Simulation summary

Al(CH3)2Cl adsorbed on Al-terminated RuAl(100) precovered with 1.9 tmm per nm² (1.07 nm² cell, tmm: trimethylenemethane) was studied in rev-vdW-DF2, where its Bader net charge Q_ads equals -0.37 e, its Δφ on adsorption equals 0.19 eV and its highest harmonic wavenumber of the adsorbate equals 2999 1/cm.
Within r2SCAN+rVV10, CF4 on mono-H-terminated Ge(100)-(2×1), both dimer atoms carrying one H each (molecular adsorption, coverage 0.78 nm⁻²) is found to have a sum of the net atomic Bader charges over the adsorbate of -0.04 e and a VL shift upon adsorption of -0.02 eV.
Within r2SCAN+rVV10, α-cristobalite SiO2(101) with 4.9 F per nm² and adsorbed N2H4 (molecular adsorption, coverage 0.61 nm⁻²) is found to have a sum of the net atomic Bader charges over the adsorbate of 0.07 e and a VL shift upon adsorption of -0.94 eV.
Within rev-vdW-DF2, Si2Cl6* on Si-terminated C54-TiSi2(111) with 3.7 preadsorbed CH3CH(CH3)O* per nm² (slab area 1.36 × 10⁻¹⁴ cm² per cell) (remark: the surface itself rearranges) is found to have a Bader net charge Q_ads of -0.02 e, a Δφ on adsorption of 0.10 eV and a highest harmonic wavenumber of the adsorbate of 591 1/cm.